Calculated properties

| Crystal | Case | Functional | Remark | Result |
|---|---|---|---|---|
| HfO₂/GaN(0001) interface with a nearby oxygen vacancy | 4.8 Å into the amorphous HfO2 from interface 1, the Ga face, (0001), of GaN against HfO2, total charge +1, reaction: H in the O vacancy → the vacancy + H on a nearby anion | HISS | one path at one site in one model; a higher saddle may be missing; not checked against measurements | forward activation energy 2.67 eV; reverse reaction barrier 0.50 eV |
| an O vacancy near the interface of amorphous HfO2 on amorphous SiO2 (model 2) | 1.2 Å into the amorphous SiO2 from interface 1, total charge 0, reaction: Si-Si + H2 → Si-H + H-Si | HISS | one path at one site in one model; an end point may not be fully relaxed; may include a change elsewhere in the stack; not checked against measurements | forward activation energy 2.62 eV |
| As dangling bond (back-bonded to two Ga and one Al) near the Al₂O₃/As-terminated GaAs(001) interface | 1.0 Å into the GaAs from interface 2, the lower As-terminated (001) face of GaAs against Al2O3, total charge 0, reaction: As-H → bare As + H on a nearby anion | DFT-HSE06 | one path at one site in one model; not checked against measurements | forward activation energy 1.82 eV; reverse reaction barrier 0.56 eV; reaction energy ΔE_r (E_FS − E_IS) 1.25 eV |
| trivalent Si center back-bonded to two Si atoms and one O atom near the Si(001)/HfO₂ interface | 0.4 Å into the Si from interface 1, the upper (001) face of Si against HfO2, total charge 0, reaction: Si• + HCl → Si-Cl + H | DFT-HSE06 | one path at one site in one model; the released atom ends up bonded, not free; an end point may not be fully relaxed; more than one step, with one saddle converged; the path dips below its start; not checked against measurements | forward activation energy 0.13 eV |